At the r2SCAN with independent particles and HSE06's gap, where absorption reaches 1 per μm level, As1 Ga1 In2 S3 [P3m1, #156] (remark: 0.32 eV above the gap) shows an optical absorption edge taken at α = 1 μm⁻¹ of 1.92 eV.

According to r2SCAN with independent particles and HSE06's gap, where absorption reaches 1 per μm, YIrSeS2 [Pnma] (gap: HSE06, wavelength: 800, thickness: 500) (remark: by direct transitions alone, 0.19 eV above the indirect gap) has an optical absorption edge taken at α = 1 μm⁻¹ of 2.01 eV.

According to r2SCAN with independent particles and PBE0's gap, where absorption reaches 1 per μm, Sr2Br3F13 [P-1] (gap: own, wavelength: 589, thickness: 500) has an optical absorption edge taken at α = 1 μm⁻¹ of 6.44 eV.

According to r2SCAN with independent particles and HSE06's gap, where absorption reaches 1 per μm, Gd2 Ni2 O7 [Fd-3m, #227] (gap: HSE06, wavelength: 589, thickness: 500) (remark: by direct transitions alone, 0.07 eV above the indirect gap) has an optical absorption edge taken at α = 1 μm⁻¹ of 1.72 eV.

According to r2SCAN+D4 with independent particles and HSE06's gap, where absorption reaches 1 per μm, Ga1 Ge1 Se1 [R-3m, #166] has an optical absorption edge taken at α = 1 μm⁻¹ of 1.16 eV.

According to r2SCAN with independent particles and HSE06's gap, where absorption reaches 1 per μm, GdBiFe2O6 [Pmc21] (gap: HSE06, wavelength: 589, thickness: 500) (remark: by direct transitions alone, 0.07 eV above the indirect gap) has an optical absorption edge taken at α = 1 μm⁻¹ of 3.49 eV.

At the an independent-particle absorption spectrum (r2SCAN, shifted to HSE06's gap) level, CrNb2O6 [P42/mnm] (remark: by direct transitions alone, 0.35 eV above the indirect gap) shows an optical absorption edge taken at α = 1 μm⁻¹ of 1.28 eV.

At the r2SCAN+U with independent particles and HSE06's gap, where absorption reaches 1 per μm level, 2H delafossite CuFeO$_{2}$ (gap: HSE06, wavelength: 589, thickness: 30) (remark: by direct transitions alone, 0.15 eV above the indirect gap) shows an optical absorption edge taken at α = 1 μm⁻¹ of 1.98 eV.

According to r2SCAN+U with independent particles and r2SCAN+U's gap, where absorption reaches 1 per μm, Cu3VO4 [I-42m] (remark: by direct transitions alone, 0.54 eV above the indirect gap) has an optical absorption edge taken at α = 1 μm⁻¹ of 1.67 eV.

According to an independent-particle absorption spectrum (r2SCAN, shifted to HSE06's gap), TiMo6S8 [P1] (remark: by direct transitions alone, 0.10 eV above the indirect gap) has an optical absorption edge taken at α = 1 μm⁻¹ of 0.89 eV.

At the r2SCAN with independent particles and G0W0's gap, where absorption reaches 1 per μm level, Br3 O3 Ta2 [Amm2, #38] (gap: G0W0, wavelength: 421, thickness: 500) (remark: by direct transitions alone, 0.31 eV above the indirect gap) shows an optical absorption edge taken at α = 1 μm⁻¹ of 2.85 eV.

At the r2SCAN with independent particles and HSE06's gap, where absorption reaches 1 per μm level, O12 Pb4 Ti1 Zr3 [Pm, #6] (gap: HSE06, wavelength: 589, thickness: 500) (remark: by direct transitions alone, 0.17 eV above the indirect gap) shows an optical absorption edge taken at α = 1 μm⁻¹ of 4.09 eV.

According to r2SCAN with independent particles and HSE06's gap, where absorption reaches 1 per μm, Ga4 Se5 Zn1 [P-3m1, #164] (remark: 0.30 eV above the gap) has an optical absorption edge taken at α = 1 μm⁻¹ of 1.87 eV.

According to r2SCAN+rVV10 with independent particles and HSE06's gap, where absorption reaches 1 per μm, In1 K1 Se1 [Pmn2$_{1}$, #31] (gap: HSE06, wavelength: 589, thickness: 500) (remark: by direct transitions alone, 0.08 eV above the indirect gap) has an optical absorption edge taken at α = 1 μm⁻¹ of 1.71 eV.

At the r2SCAN+rVV10 with independent particles and HSE06's gap, where absorption reaches 1 per μm level, KNaAuSb [Pmmn] (remark: 0.36 eV above the gap) shows an optical absorption edge taken at α = 1 μm⁻¹ of 1.42 eV.

At the r2SCAN+U with independent particles and r2SCAN+U's gap, where absorption reaches 1 per μm level, La1 Mo1 O6 Sr1 Ti1 [Pc, #7] (remark: by direct transitions alone, 0.50 eV above the indirect gap) shows an optical absorption edge taken at α = 1 μm⁻¹ of 2.28 eV.

At the r2SCAN with independent particles and HSE06's gap, where absorption reaches 1 per μm level, O2 Ti1 [Pbcn, #60] (gap: HSE06, wavelength: 405, thickness: 500) shows an optical absorption edge taken at α = 1 μm⁻¹ of 4.08 eV.

According to r2SCAN with independent particles and HSE06's gap, where absorption reaches 1 per μm, As1 B1 O3 [Pna2$_{1}$, #33] (gap: HSE06, wavelength: 355, thickness: 500) (remark: by direct transitions alone, 0.03 eV above the indirect gap) has an optical absorption edge taken at α = 1 μm⁻¹ of 6.33 eV.

At the r2SCAN with independent particles and HSE06's gap, where absorption reaches 1 per μm level, Lu1 Nb1 O3 [P2$_{1}$, #4] (remark: by direct transitions alone, 0.04 eV above the indirect gap) shows an optical absorption edge taken at α = 1 μm⁻¹ of 2.23 eV.

According to r2SCAN with independent particles and G0W0's gap, where absorption reaches 1 per μm, O8 Si1 Sn6 [F-43m, #216] (remark: by direct transitions alone, 0.50 eV above the indirect gap) has an optical absorption edge taken at α = 1 μm⁻¹ of 3.37 eV.

At the r2SCAN with independent particles and HSE06's gap, where absorption reaches 1 per μm level, Ca1 Ge1 O3 [I4$_{1}$/a, #88] (remark: by direct transitions alone, 0.31 eV above the indirect gap) shows an optical absorption edge taken at α = 1 μm⁻¹ of 4.94 eV.

According to r2SCAN+rVV10 with independent particles and HSE06's gap, where absorption reaches 1 per μm, Ba2 O6 Te1 Zn1 [R-3m, #166] (remark: by direct transitions alone, 0.68 eV above the indirect gap) has an optical absorption edge taken at α = 1 μm⁻¹ of 4.61 eV.

According to r2SCAN+rVV10 with independent particles and HSE06's gap, where absorption reaches 1 per μm, In4 Se3 Te7 [Pm, #6] (gap: HSE06, wavelength: 1310, thickness: 500) (remark: by direct transitions alone, 0.21 eV above the indirect gap) has an optical absorption edge taken at α = 1 μm⁻¹ of 1.89 eV.

According to r2SCAN with independent particles and HSE06's gap, where absorption reaches 1 per μm, CuNb2HS4 [Pmma] (gap: HSE06, wavelength: 589, thickness: 30) (remark: by direct transitions alone, 0.37 eV above the indirect gap) has an optical absorption edge taken at α = 1 μm⁻¹ of 1.83 eV.